Relaxed structures from a DFT study of Ta at the Σ5 (310)[001] symmetric tilt grain boundary in fcc Ir

They can include metastable forms and reference structures, such as a clean host or a free molecule. Learned potentials proposed many of the starting structures, and made any amorphous part.

A periodic cell (Ir175Ta), relaxed in r2SCAN with the first 24 atoms held:
176
Lattice="7.69 6.0794 0 -7.69 6.0794 0 0 0 27.5599" pbc="T T T"
Ir -0.961 2.527 0.591
Ir 2.884 2.526 0.591
Ir -0.961 8.606 0.591
Ir 2.884 8.606 0.591
Ir -6.729 6.672 1.089
Ir -2.884 6.672 1.089
Ir 0.961 6.672 1.089
Ir 4.806 6.672 1.089
Ir -4.806 4.866 1.811
Ir -0.961 4.866 1.811
Ir 2.884 4.866 1.811
Ir -0.961 10.945 1.811
Ir -0.961 1.826 25.749
Ir -4.806 7.905 25.749
Ir -0.961 7.905 25.749
Ir 2.884 7.905 25.749
Ir -2.884 3.633 26.471
Ir 0.961 3.632 26.471
Ir -2.884 9.712 26.471
Ir 0.961 9.712 26.471
Ir -4.806 5.566 26.968
Ir -0.961 5.566 26.968
Ir 2.884 5.566 26.968
Ir 6.729 5.566 26.968
Ir -2.882 3.012 2.315
Ir 0.96 3.011 2.315
Ir -2.883 9.093 2.313
Ir 0.962 9.092 2.313
Ir -0.962 1.213 2.921
Ir -4.805 7.297 2.912
Ir -0.961 7.296 2.913
Ir 2.883 7.296 2.912
Ir -6.728 5.44 3.538
Ir -2.885 5.441 3.539
Ir 0.96 5.441 3.539
Ir 4.803 5.44 3.538
Ir -0.964 3.627 4.185
Ir 2.881 3.627 4.182
Ir -0.963 9.707 4.186
Ir 2.882 9.706 4.182
Ir 0.962 1.813 4.754
Ir -2.883 7.891 4.754
Ir 0.959 7.892 4.754
Ir 4.803 7.893 4.754
Ir -4.806 6.058 5.355
Ir -0.962 6.057 5.355
Ir 2.881 6.057 5.355
Ir 6.728 6.058 5.365
Ir -2.887 4.239 5.975
Ir 0.961 4.239 5.975
Ir 4.805 4.238 5.976
Ir 0.958 10.318 5.975
Ir -0.963 2.397 6.599
Ir 2.889 2.399 6.596
Ir -0.963 8.472 6.605
Ir 2.875 8.478 6.595
Ir -6.723 6.681 7.173
Ir -2.885 6.678 7.178
Ir 0.958 6.678 7.177
Ir 4.796 6.681 7.173
Ir -4.811 4.83 7.801
Ir -0.963 4.834 7.801
Ir 2.885 4.831 7.801
Ir -0.963 10.922 7.781
Ir -2.891 3.016 8.41
Ir 0.962 3.016 8.41
Ir -2.88 9.093 8.427
Ir 0.951 9.093 8.428
Ir -0.964 1.178 9.018
Ir -4.817 7.261 9.005
Ir -0.964 7.267 9.031
Ir 2.889 7.262 9.005
Ir -6.742 5.437 9.584
Ir 4.815 5.438 9.585
Ir -2.881 5.453 9.592
Ir 0.954 5.453 9.592
Ir -0.964 3.591 10.216
Ir 2.887 3.632 10.232
Ir 2.876 9.711 10.232
Ir -0.963 9.699 10.289
Ir 0.965 1.768 10.86
Ir 4.796 7.848 10.86
Ir -2.857 7.863 10.901
Ir 0.927 7.864 10.901
Ir -4.806 6.075 11.43
Ir 2.874 6.075 11.43
Ir -0.965 6.057 11.45
Ir 6.724 6.055 11.465
Ir -2.885 4.2 11.94
Ir 0.952 4.2 11.94
Ir 4.792 4.222 11.963
Ir 0.967 10.302 11.965
Ir -0.964 2.41 12.684
Ir 2.888 2.415 12.696
Ir 2.874 8.494 12.696
Ta -0.969 8.395 12.941
Ir -2.929 6.504 13.187
Ir 0.999 6.505 13.187
Ir -6.723 6.564 13.188
Ir 4.793 6.562 13.188
Ir -2.884 3.581 14.363
Ir 0.96 3.581 14.363
Ir -2.938 9.698 14.381
Ir 1.012 9.695 14.381
Ir -4.797 5.529 14.906
Ir -0.964 5.515 14.868
Ir 2.867 5.529 14.906
Ir 6.727 5.509 14.868
Ir 0.96 1.239 15.588
Ir -2.886 7.331 15.573
Ir 0.956 7.33 15.574
Ir 4.801 7.319 15.588
Ir -0.964 9.168 16.038
Ir -0.964 3.09 16.092
Ir 2.867 3.09 16.11
Ir 2.894 9.17 16.11
Ir -2.882 4.887 16.699
Ir 0.952 4.886 16.699
Ir 4.806 4.887 16.709
Ir 0.956 10.966 16.708
Ir -4.804 6.738 17.322
Ir -0.964 6.741 17.317
Ir 2.877 6.737 17.321
Ir 6.726 6.73 17.321
Ir -2.881 2.466 17.97
Ir 0.957 2.466 17.971
Ir -2.88 8.55 17.961
Ir 0.955 8.55 17.961
Ir -4.809 4.278 18.539
Ir -0.963 4.278 18.535
Ir 2.881 4.278 18.539
Ir -0.964 10.359 18.54
Ir -6.73 6.109 19.146
Ir -2.884 6.108 19.137
Ir 0.956 6.109 19.137
Ir 4.803 6.109 19.146
Ir -0.962 1.84 19.759
Ir -4.804 7.922 19.76
Ir -0.962 7.922 19.754
Ir 2.88 7.922 19.759
Ir -2.887 3.68 20.387
Ir 0.96 3.68 20.387
Ir -2.886 9.76 20.384
Ir 0.959 9.76 20.384
Ir -4.806 5.475 20.956
Ir -0.962 5.474 20.955
Ir 2.882 5.475 20.956
Ir 6.728 5.476 20.96
Ir 0.962 1.236 21.584
Ir -2.884 7.313 21.582
Ir 0.959 7.314 21.582
Ir 4.802 7.316 21.584
Ir -0.961 3.048 22.202
Ir 2.885 3.049 22.205
Ir -0.961 9.127 22.201
Ir 2.884 9.128 22.204
Ir -2.884 4.876 22.805
Ir 0.961 4.876 22.806
Ir 4.805 4.876 22.806
Ir 0.961 10.956 22.805
Ir -4.807 6.687 23.374
Ir -0.963 6.687 23.372
Ir 2.881 6.687 23.373
Ir 6.727 6.686 23.371
Ir -2.883 2.418 24.022
Ir 0.96 2.418 24.022
Ir -2.884 8.498 24.021
Ir 0.961 8.497 24.021
Ir -4.805 4.267 24.646
Ir -0.961 4.268 24.646
Ir 2.885 4.267 24.646
Ir -0.96 10.347 24.646
Ir -6.728 6.061 25.245
Ir -2.883 6.061 25.245
Ir 0.962 6.062 25.245
Ir 4.807 6.061 25.245

A periodic cell (Ir175Ta), relaxed in r2SCAN with the first 24 atoms held:
176
Lattice="7.69 6.0794 0 -7.69 6.0794 0 0 0 27.5599" pbc="T T T"
Ir -0.961 2.527 0.591
Ir 2.884 2.526 0.591
Ir -0.961 8.606 0.591
Ir 2.884 8.606 0.591
Ir -6.729 6.672 1.089
Ir -2.884 6.672 1.089
Ir 0.961 6.672 1.089
Ir 4.806 6.672 1.089
Ir -4.806 4.866 1.811
Ir -0.961 4.866 1.811
Ir 2.884 4.866 1.811
Ir -0.961 10.945 1.811
Ir -0.961 1.826 25.749
Ir -4.806 7.905 25.749
Ir -0.961 7.905 25.749
Ir 2.884 7.905 25.749
Ir -2.884 3.633 26.471
Ir 0.961 3.632 26.471
Ir -2.884 9.712 26.471
Ir 0.961 9.712 26.471
Ir -4.806 5.566 26.968
Ir -0.961 5.566 26.968
Ir 2.884 5.566 26.968
Ir 6.729 5.566 26.968
Ir -2.882 3.017 2.314
Ir 0.961 3.017 2.314
Ir -2.883 9.097 2.314
Ir 0.962 9.097 2.314
Ir -0.961 1.222 2.918
Ir -4.806 7.302 2.912
Ir -0.961 7.3 2.914
Ir 2.883 7.302 2.912
Ir -6.731 5.449 3.538
Ir -2.886 5.449 3.539
Ir 0.96 5.449 3.54
Ir 4.805 5.449 3.538
Ir -0.963 3.637 4.184
Ir 2.884 3.637 4.182
Ir -0.963 9.714 4.188
Ir 2.88 9.717 4.181
Ir 0.967 1.826 4.758
Ir -2.885 7.904 4.758
Ir 0.961 7.904 4.758
Ir 4.798 7.905 4.759
Ir 6.727 6.084 5.336
Ir -4.809 6.067 5.36
Ir -0.962 6.074 5.36
Ir 2.885 6.067 5.36
Ir -2.885 4.255 5.973
Ir 0.96 4.255 5.974
Ir 4.807 4.256 5.981
Ir 0.957 10.335 5.982
Ir -0.963 2.409 6.602
Ir 2.87 2.412 6.586
Ir -0.962 8.497 6.608
Ir 2.896 8.491 6.586
Ir -6.731 6.693 7.177
Ir -2.884 6.699 7.177
Ir 0.957 6.699 7.177
Ir 4.805 6.693 7.177
Ir -0.963 4.834 7.792
Ir -4.811 4.862 7.805
Ir 2.885 4.862 7.805
Ir -0.963 10.927 7.801
Ir -2.89 3.037 8.42
Ir 0.961 3.036 8.42
Ir -2.887 9.119 8.424
Ir 0.959 9.119 8.424
Ir -0.964 1.204 9.023
Ir -4.787 7.305 9.019
Ir -0.964 7.294 9.028
Ir 2.861 7.304 9.02
Ir -6.745 5.472 9.593
Ir -2.888 5.48 9.592
Ir 0.962 5.479 9.592
Ir 4.82 5.472 9.592
Ir -0.963 3.662 10.241
Ir 2.884 3.665 10.235
Ir 2.879 9.745 10.234
Ta -0.964 9.735 10.336
Ir 0.957 1.811 10.868
Ir -2.884 7.896 10.871
Ir 0.955 7.896 10.87
Ir 4.805 7.891 10.868
Ir -4.831 6.087 11.471
Ir -0.965 6.1 11.472
Ir 2.901 6.087 11.471
Ir 6.726 6.124 11.45
Ir -2.893 4.251 11.963
Ir 0.961 4.251 11.962
Ir 4.753 4.26 11.992
Ir 1.007 10.339 11.992
Ir 2.874 2.43 12.691
Ir -0.965 2.502 12.727
Ir -0.965 8.485 12.732
Ir 2.887 8.508 12.691
Ir -6.738 6.601 13.195
Ir -2.902 6.574 13.192
Ir 0.974 6.575 13.192
Ir 4.811 6.6 13.195
Ir -2.886 3.554 14.374
Ir 0.962 3.553 14.374
Ir -2.883 9.621 14.385
Ir 0.959 9.622 14.386
Ir -4.812 5.477 14.873
Ir -0.963 5.481 14.871
Ir 2.885 5.476 14.873
Ir 6.727 5.479 14.877
Ir 0.954 1.21 15.596
Ir -2.888 7.285 15.593
Ir 0.959 7.285 15.592
Ir 4.806 7.29 15.595
Ir -0.964 3.057 16.098
Ir 2.879 3.057 16.099
Ir -0.964 9.135 16.102
Ir 2.882 9.136 16.099
Ir -2.888 4.851 16.697
Ir 0.959 4.851 16.697
Ir 4.804 4.852 16.698
Ir 0.958 10.932 16.699
Ir -4.809 6.705 17.323
Ir -0.963 6.703 17.322
Ir 2.883 6.705 17.323
Ir 6.726 6.705 17.325
Ir -2.884 2.437 17.971
Ir 0.96 2.437 17.972
Ir -2.884 8.516 17.971
Ir 0.961 8.516 17.971
Ir -4.808 4.25 18.539
Ir -0.963 4.25 18.538
Ir 2.882 4.249 18.538
Ir -0.963 10.329 18.541
Ir -6.731 6.081 19.143
Ir -2.886 6.081 19.141
Ir 0.959 6.081 19.141
Ir 4.803 6.081 19.142
Ir -0.962 1.817 19.761
Ir -4.807 7.896 19.76
Ir -0.962 7.896 19.759
Ir 2.884 7.896 19.76
Ir -2.885 3.659 20.387
Ir 0.959 3.659 20.387
Ir -2.885 9.738 20.387
Ir 0.96 9.738 20.387
Ir -4.807 5.454 20.958
Ir -0.962 5.454 20.957
Ir 2.883 5.454 20.958
Ir 6.728 5.454 20.959
Ir 0.96 1.217 21.584
Ir -2.885 7.296 21.584
Ir 0.96 7.296 21.584
Ir 4.805 7.296 21.584
Ir -0.961 3.032 22.203
Ir 2.884 3.032 22.203
Ir -0.961 9.111 22.203
Ir 2.884 9.111 22.203
Ir -2.884 4.863 22.806
Ir 0.961 4.863 22.806
Ir 4.806 4.863 22.806
Ir 0.962 10.942 22.806
Ir -4.808 6.676 23.374
Ir -0.963 6.675 23.374
Ir 2.882 6.676 23.374
Ir 6.727 6.676 23.374
Ir -2.884 2.408 24.021
Ir 0.961 2.408 24.021
Ir -2.884 8.488 24.021
Ir 0.961 8.488 24.021
Ir -4.806 4.261 24.646
Ir -0.96 4.261 24.646
Ir 2.885 4.261 24.646
Ir -0.96 10.341 24.647
Ir -6.728 6.056 25.246
Ir -2.883 6.056 25.245
Ir 0.962 6.056 25.245
Ir 4.807 6.056 25.245

A periodic cell (Ir175Ta), relaxed in r2SCAN with the first 24 atoms held:
176
Lattice="7.69 6.0794 0 -7.69 6.0794 0 0 0 27.5599" pbc="T T T"
Ir -0.961 2.527 0.591
Ir 2.884 2.526 0.591
Ir -0.961 8.606 0.591
Ir 2.884 8.606 0.591
Ir -6.729 6.672 1.089
Ir -2.884 6.672 1.089
Ir 0.961 6.672 1.089
Ir 4.806 6.672 1.089
Ir -4.806 4.866 1.811
Ir -0.961 4.866 1.811
Ir 2.884 4.866 1.811
Ir -0.961 10.945 1.811
Ir -0.961 1.826 25.749
Ir -4.806 7.905 25.749
Ir -0.961 7.905 25.749
Ir 2.884 7.905 25.749
Ir -2.884 3.633 26.471
Ir 0.961 3.632 26.471
Ir -2.884 9.712 26.471
Ir 0.961 9.712 26.471
Ir -4.806 5.566 26.968
Ir -0.961 5.566 26.968
Ir 2.884 5.566 26.968
Ir 6.729 5.566 26.968
Ir -2.883 3.021 2.314
Ir 0.962 3.021 2.314
Ir -2.885 9.099 2.311
Ir 0.964 9.098 2.311
Ir -0.962 1.228 2.913
Ir -4.807 7.305 2.911
Ir -0.961 7.306 2.912
Ir 2.884 7.305 2.911
Ir -6.73 5.455 3.537
Ir -2.885 5.454 3.54
Ir 0.959 5.453 3.54
Ir 4.805 5.455 3.537
Ir -0.963 3.641 4.186
Ir 2.881 3.641 4.186
Ir -0.963 9.721 4.188
Ir 2.882 9.721 4.186
Ir 0.962 1.83 4.754
Ir -2.885 7.909 4.753
Ir 0.96 7.909 4.754
Ir 4.804 7.91 4.754
Ir -4.803 6.081 5.354
Ir -0.962 6.078 5.36
Ir 2.879 6.081 5.353
Ir 6.728 6.081 5.353
Ir -2.884 4.264 5.98
Ir 0.959 4.265 5.979
Ir 4.799 4.267 5.977
Ir 0.965 10.346 5.977
Ir -0.962 2.424 6.604
Ir 2.886 2.421 6.606
Ir -0.964 8.517 6.574
Ir 2.878 8.5 6.605
Ir -6.729 6.706 7.17
Ir -2.878 6.71 7.184
Ir 0.951 6.71 7.184
Ir 4.8 6.706 7.169
Ir -4.816 4.866 7.787
Ir -0.963 4.865 7.809
Ir 2.89 4.866 7.787
Ir -0.964 10.944 7.8
Ir -2.885 3.051 8.418
Ir 0.957 3.052 8.418
Ir -2.88 9.127 8.417
Ir 0.952 9.127 8.417
Ir -0.964 1.198 9.01
Ir -4.807 7.304 9.024
Ir 2.879 7.305 9.024
Ir -0.963 7.284 9.052
Ir -6.727 5.482 9.586
Ir -2.874 5.49 9.6
Ir 0.948 5.489 9.599
Ir 4.801 5.483 9.587
Ir -0.965 3.668 10.243
Ir 2.868 3.692 10.225
Ir -0.964 9.75 10.245
Ir 2.895 9.771 10.224
Ir 0.958 1.83 10.859
Ir -2.872 7.896 10.867
Ir 0.943 7.896 10.868
Ir 4.803 7.91 10.859
Ir -4.811 6.111 11.461
Ir 2.879 6.112 11.461
Ir 6.725 6.114 11.461
Ta -0.965 6.114 11.613
Ir -2.91 4.266 11.976
Ir 0.979 4.266 11.976
Ir 4.791 4.267 11.967
Ir 0.968 10.346 11.967
Ir 2.89 2.447 12.682
Ir -0.966 2.469 12.676
Ir 2.87 8.526 12.684
Ir -0.965 8.607 12.709
Ir -6.729 6.604 13.188
Ir -2.962 6.638 13.208
Ir 1.033 6.638 13.208
Ir 4.8 6.603 13.188
Ir -2.892 3.531 14.373
Ir 0.968 3.531 14.373
Ir -2.899 9.614 14.374
Ir 0.974 9.612 14.374
Ir -0.963 5.47 14.812
Ir 2.889 5.45 14.885
Ir -4.816 5.45 14.886
Ir 6.726 5.466 14.861
Ir 0.958 1.193 15.595
Ir -2.882 7.273 15.615
Ir 0.952 7.273 15.615
Ir 4.802 7.273 15.595
Ir -0.964 3.046 16.093
Ir 2.879 3.036 16.106
Ir -0.964 9.122 16.094
Ir 2.882 9.115 16.106
Ir -2.879 4.839 16.689
Ir 0.95 4.839 16.69
Ir 4.807 4.837 16.698
Ir 0.954 10.916 16.698
Ir -4.81 6.689 17.326
Ir -0.964 6.693 17.329
Ir 2.883 6.689 17.327
Ir 6.726 6.694 17.321
Ir -2.882 2.425 17.971
Ir 0.958 2.425 17.971
Ir -2.885 8.507 17.977
Ir 0.961 8.507 17.977
Ir -4.807 4.238 18.538
Ir -0.963 4.239 18.536
Ir 2.881 4.239 18.539
Ir -0.963 10.318 18.538
Ir -6.732 6.07 19.142
Ir -2.888 6.069 19.142
Ir 0.96 6.069 19.142
Ir 4.804 6.069 19.142
Ir -0.962 1.807 19.76
Ir -4.809 7.886 19.762
Ir -0.962 7.885 19.762
Ir 2.884 7.886 19.762
Ir -2.886 3.649 20.386
Ir 0.96 3.65 20.386
Ir -2.887 9.73 20.387
Ir 0.961 9.73 20.387
Ir -4.807 5.446 20.959
Ir -0.962 5.445 20.957
Ir 2.883 5.445 20.959
Ir 6.728 5.446 20.959
Ir 0.959 1.209 21.585
Ir -2.886 7.288 21.585
Ir 0.96 7.288 21.585
Ir 4.805 7.289 21.585
Ir -0.961 3.025 22.203
Ir 2.883 3.026 22.204
Ir -0.961 9.104 22.2
Ir 2.884 9.105 22.204
Ir -2.884 4.857 22.806
Ir 0.961 4.857 22.806
Ir 4.806 4.857 22.806
Ir 0.961 10.937 22.807
Ir -4.808 6.671 23.375
Ir -0.963 6.671 23.374
Ir 2.882 6.671 23.374
Ir 6.727 6.67 23.374
Ir -2.884 2.405 24.021
Ir 0.96 2.404 24.021
Ir -2.884 8.484 24.02
Ir 0.961 8.484 24.02
Ir -4.806 4.259 24.646
Ir -0.96 4.259 24.646
Ir 2.885 4.259 24.647
Ir -0.96 10.338 24.646
Ir -6.728 6.054 25.246
Ir -2.883 6.054 25.245
Ir 0.962 6.053 25.245
Ir 4.807 6.054 25.246

A periodic cell (Ir175Ta), relaxed in r2SCAN with the first 24 atoms held:
176
Lattice="7.69 6.0794 0 -7.69 6.0794 0 0 0 27.5599" pbc="T T T"
Ir -0.961 2.527 0.591
Ir 2.884 2.526 0.591
Ir -0.961 8.606 0.591
Ir 2.884 8.606 0.591
Ir -6.729 6.672 1.089
Ir -2.884 6.672 1.089
Ir 0.961 6.672 1.089
Ir 4.806 6.672 1.089
Ir -4.806 4.866 1.811
Ir -0.961 4.866 1.811
Ir 2.884 4.866 1.811
Ir -0.961 10.945 1.811
Ir -0.961 1.826 25.749
Ir -4.806 7.905 25.749
Ir -0.961 7.905 25.749
Ir 2.884 7.905 25.749
Ir -2.884 3.633 26.471
Ir 0.961 3.632 26.471
Ir -2.884 9.712 26.471
Ir 0.961 9.712 26.471
Ir -4.806 5.566 26.968
Ir -0.961 5.566 26.968
Ir 2.884 5.566 26.968
Ir 6.729 5.566 26.968
Ir -2.883 3.017 2.314
Ir 0.962 3.015 2.311
Ir -2.883 9.095 2.314
Ir 0.962 9.094 2.311
Ir -0.962 1.22 2.91
Ir -4.807 7.299 2.913
Ir -0.961 7.299 2.913
Ir 2.884 7.299 2.911
Ir -6.73 5.443 3.539
Ir -2.885 5.442 3.54
Ir 0.959 5.443 3.539
Ir 4.804 5.447 3.542
Ir -0.963 3.631 4.185
Ir 2.882 3.629 4.183
Ir -0.964 9.71 4.184
Ir 2.882 9.71 4.185
Ir 0.962 1.818 4.751
Ir -2.885 7.895 4.755
Ir 0.958 7.897 4.75
Ir 4.805 7.898 4.752
Ir -4.808 6.065 5.359
Ir -0.961 6.065 5.359
Ir 2.88 6.064 5.356
Ir 6.73 6.064 5.356
Ir -2.885 4.249 5.978
Ir 0.962 4.241 5.976
Ir 4.804 4.259 5.958
Ir 0.957 10.32 5.976
Ir -0.963 2.406 6.601
Ir 2.882 2.403 6.603
Ir -0.963 8.483 6.604
Ir 2.882 8.486 6.6
Ir -6.749 6.681 7.153
Ir -2.886 6.687 7.176
Ir 0.977 6.681 7.154
Ir 4.804 6.686 7.173
Ir -4.806 4.844 7.801
Ir -0.965 4.845 7.801
Ir 2.881 4.841 7.802
Ir -0.962 10.921 7.802
Ir -2.886 3.006 8.409
Ir 0.961 3.032 8.42
Ir -2.887 9.099 8.413
Ir 0.956 9.112 8.421
Ir -0.958 1.19 9.023
Ir -4.806 7.277 9.029
Ir -0.967 7.277 9.03
Ir 2.874 7.27 9.022
Ir -6.715 5.475 9.583
Ir -2.886 5.47 9.598
Ir 0.944 5.475 9.583
Ir 4.804 5.456 9.586
Ir -0.956 3.645 10.236
Ir 2.897 3.643 10.245
Ir -0.979 9.723 10.244
Ir 2.873 9.724 10.236
Ir 0.963 1.79 10.867
Ta -2.887 7.879 10.903
Ir 0.952 7.87 10.867
Ir 4.803 7.876 10.864
Ir -4.808 6.075 11.464
Ir -0.969 6.074 11.464
Ir 2.883 6.083 11.46
Ir 6.722 6.083 11.46
Ir -2.889 4.228 11.954
Ir 0.984 4.221 11.972
Ir 4.802 4.264 11.968
Ir 0.929 10.3 11.973
Ir -0.957 2.437 12.69
Ir 2.876 2.396 12.701
Ir -0.96 8.476 12.702
Ir 2.872 8.516 12.689
Ir -2.887 6.524 13.215
Ir -6.742 6.559 13.189
Ir 0.968 6.558 13.189
Ir 4.803 6.605 13.202
Ir -2.884 3.569 14.368
Ir 0.939 3.585 14.381
Ir -2.885 9.648 14.369
Ir 0.98 9.665 14.381
Ir -4.813 5.5 14.885
Ir -0.96 5.5 14.885
Ir 2.883 5.502 14.876
Ir 6.723 5.502 14.876
Ir 0.956 1.232 15.585
Ir -2.887 7.309 15.598
Ir 0.959 7.312 15.586
Ir 4.803 7.312 15.597
Ir -0.97 3.08 16.104
Ir 2.876 3.078 16.088
Ir -0.96 9.157 16.088
Ir 2.887 9.159 16.104
Ir -2.887 4.872 16.7
Ir 0.962 4.876 16.707
Ir 4.802 4.869 16.696
Ir 0.953 10.956 16.707
Ir -4.81 6.726 17.321
Ir -0.963 6.726 17.321
Ir 2.881 6.724 17.323
Ir 6.726 6.725 17.323
Ir -2.885 2.457 17.973
Ir 0.96 2.455 17.968
Ir -2.884 8.541 17.971
Ir 0.961 8.535 17.968
Ir -4.809 4.268 18.541
Ir -0.963 4.268 18.541
Ir 2.881 4.266 18.537
Ir -0.964 10.345 18.538
Ir -6.731 6.098 19.143
Ir -2.886 6.099 19.141
Ir 0.958 6.098 19.142
Ir 4.804 6.097 19.14
Ir -0.962 1.832 19.76
Ir -4.807 7.912 19.76
Ir -0.962 7.912 19.76
Ir 2.882 7.911 19.76
Ir -2.885 3.673 20.389
Ir 0.959 3.673 20.386
Ir -2.885 9.752 20.386
Ir 0.96 9.752 20.387
Ir -4.807 5.468 20.958
Ir -0.962 5.468 20.958
Ir 2.883 5.466 20.957
Ir 6.727 5.467 20.957
Ir 0.96 1.228 21.585
Ir -2.885 7.308 21.584
Ir 0.959 7.308 21.584
Ir 4.804 7.308 21.584
Ir -0.961 3.041 22.203
Ir 2.884 3.042 22.203
Ir -0.961 9.121 22.203
Ir 2.884 9.121 22.203
Ir -2.884 4.872 22.806
Ir 0.961 4.871 22.806
Ir 4.806 4.871 22.805
Ir 0.961 10.951 22.806
Ir -4.808 6.683 23.374
Ir -0.963 6.683 23.374
Ir 2.882 6.683 23.373
Ir 6.727 6.682 23.373
Ir -2.884 2.414 24.021
Ir 0.961 2.414 24.022
Ir -2.884 8.494 24.022
Ir 0.961 8.494 24.022
Ir -4.805 4.265 24.646
Ir -0.961 4.265 24.646
Ir 2.885 4.265 24.646
Ir -0.961 10.345 24.646
Ir -6.728 6.059 25.246
Ir -2.883 6.059 25.246
Ir 0.962 6.059 25.245
Ir 4.807 6.059 25.246

A periodic cell (Ir175Ta), relaxed in r2SCAN with the first 24 atoms held:
176
Lattice="7.69 6.0794 0 -7.69 6.0794 0 0 0 27.5599" pbc="T T T"
Ir -0.961 2.527 0.591
Ir 2.884 2.526 0.591
Ir -0.961 8.606 0.591
Ir 2.884 8.606 0.591
Ir -6.729 6.672 1.089
Ir -2.884 6.672 1.089
Ir 0.961 6.672 1.089
Ir 4.806 6.672 1.089
Ir -4.806 4.866 1.811
Ir -0.961 4.866 1.811
Ir 2.884 4.866 1.811
Ir -0.961 10.945 1.811
Ir -0.961 1.826 25.749
Ir -4.806 7.905 25.749
Ir -0.961 7.905 25.749
Ir 2.884 7.905 25.749
Ir -2.884 3.633 26.471
Ir 0.961 3.632 26.471
Ir -2.884 9.712 26.471
Ir 0.961 9.712 26.471
Ir -4.806 5.566 26.968
Ir -0.961 5.566 26.968
Ir 2.884 5.566 26.968
Ir 6.729 5.566 26.968
Ir -2.883 3.016 2.318
Ir 0.962 3.022 2.315
Ir -2.883 9.1 2.314
Ir 0.962 9.101 2.314
Ir -0.957 1.225 2.91
Ir -4.807 7.306 2.913
Ir -0.96 7.306 2.913
Ir 2.88 7.305 2.911
Ir -6.731 5.455 3.538
Ir -2.886 5.458 3.537
Ir 0.96 5.455 3.538
Ir 4.805 5.457 3.54
Ir -0.966 3.644 4.183
Ir 2.882 3.644 4.187
Ir -0.963 9.724 4.187
Ir 2.884 9.724 4.184
Ir 0.961 1.833 4.753
Ir -2.884 7.913 4.755
Ir 0.96 7.911 4.753
Ir 4.804 7.915 4.768
Ir -4.808 6.084 5.355
Ir -0.961 6.083 5.355
Ir 2.885 6.081 5.357
Ir 6.725 6.081 5.357
Ir -2.885 4.274 5.971
Ir 0.961 4.27 5.974
Ir 4.805 4.262 5.98
Ir 0.958 10.35 5.973
Ir -0.96 2.431 6.603
Ir 2.881 2.43 6.607
Ir -0.96 8.509 6.607
Ir 2.878 8.511 6.603
Ir -6.734 6.707 7.176
Ir -2.886 6.719 7.175
Ir 0.962 6.708 7.177
Ir 4.804 6.718 7.161
Ir -4.811 4.879 7.798
Ir -0.961 4.879 7.798
Ir 2.883 4.869 7.808
Ir -0.964 10.948 7.809
Ir -2.887 3.065 8.417
Ir 0.934 3.052 8.39
Ir -2.886 9.141 8.431
Ir 0.983 9.132 8.391
Ir -0.964 1.226 9.02
Ir -4.807 7.311 9.023
Ir -0.966 7.311 9.022
Ir 2.88 7.306 9.02
Ir -6.738 5.5 9.597
Ir -2.886 5.483 9.584
Ir 0.968 5.5 9.597
Ir 4.804 5.485 9.591
Ir -0.954 3.682 10.236
Ir 2.872 9.763 10.236
Ir 2.899 3.689 10.273
Ir -0.982 9.767 10.273
Ir 0.991 1.854 10.856
Ir -2.887 7.909 10.861
Ir 0.926 7.933 10.857
Ir 4.802 7.921 10.854
Ir -4.82 6.115 11.464
Ir -0.956 6.115 11.465
Ir 2.89 6.144 11.459
Ir 6.715 6.144 11.459
Ir -2.888 4.27 11.966
Ir 0.972 4.275 11.973
Ir 0.941 10.354 11.974
Ta 4.803 4.314 12.075
Ir 2.883 2.437 12.695
Ir -0.944 2.485 12.672
Ir -0.968 8.515 12.695
Ir 2.861 8.565 12.673
Ir -6.75 6.603 13.194
Ir -2.888 6.602 13.189
Ir 0.976 6.603 13.194
Ir 4.803 6.7 13.191
Ir -2.885 3.533 14.37
Ir 0.953 3.524 14.372
Ir -2.886 9.573 14.436
Ir 0.967 9.604 14.372
Ir 2.897 5.445 14.84
Ir 6.71 5.446 14.839
Ir -4.81 5.456 14.867
Ir -0.964 5.456 14.867
Ir 0.953 1.186 15.598
Ir -2.887 7.238 15.608
Ir 0.962 7.265 15.597
Ir 4.802 7.271 15.612
Ir -0.965 3.037 16.101
Ir 2.865 3.025 16.108
Ir -0.949 9.105 16.108
Ir 2.881 9.116 16.101
Ir -2.887 4.82 16.704
Ir 0.965 4.834 16.689
Ir 4.803 4.838 16.7
Ir 0.951 10.914 16.689
Ir -4.812 6.681 17.326
Ir -0.96 6.681 17.326
Ir 2.882 6.684 17.324
Ir 6.726 6.684 17.323
Ir -2.884 2.42 17.977
Ir 0.955 2.416 17.975
Ir -2.884 8.498 17.969
Ir 0.966 8.496 17.975
Ir -4.811 4.233 18.54
Ir -0.961 4.233 18.539
Ir 2.88 4.231 18.538
Ir -0.963 10.311 18.538
Ir -6.733 6.063 19.143
Ir -2.887 6.065 19.143
Ir 0.96 6.063 19.143
Ir 4.803 6.065 19.147
Ir -0.963 1.8 19.763
Ir -4.808 7.882 19.761
Ir -0.961 7.882 19.76
Ir 2.884 7.879 19.763
Ir -2.886 3.647 20.388
Ir 0.959 3.646 20.388
Ir -2.885 9.723 20.386
Ir 0.96 9.725 20.389
Ir -4.807 5.442 20.959
Ir -0.962 5.442 20.959
Ir 2.884 5.44 20.96
Ir 6.727 5.44 20.96
Ir 0.96 1.205 21.585
Ir -2.886 7.285 21.585
Ir 0.959 7.285 21.585
Ir 4.805 7.284 21.586
Ir -0.961 3.022 22.202
Ir 2.884 3.022 22.204
Ir -0.961 9.102 22.204
Ir 2.884 9.101 22.203
Ir -2.884 4.855 22.806
Ir 0.961 4.855 22.806
Ir 4.806 4.854 22.807
Ir 0.961 10.934 22.807
Ir -4.808 6.669 23.375
Ir -0.963 6.668 23.374
Ir 2.881 6.669 23.375
Ir 6.727 6.669 23.375
Ir -2.884 2.403 24.02
Ir 0.961 2.403 24.02
Ir -2.884 8.482 24.021
Ir 0.961 8.482 24.021
Ir -4.805 4.257 24.647
Ir -0.961 4.257 24.646
Ir 2.885 4.258 24.647
Ir -0.96 10.337 24.647
Ir -6.728 6.053 25.246
Ir -2.883 6.053 25.246
Ir 0.962 6.053 25.245
Ir 4.807 6.053 25.245
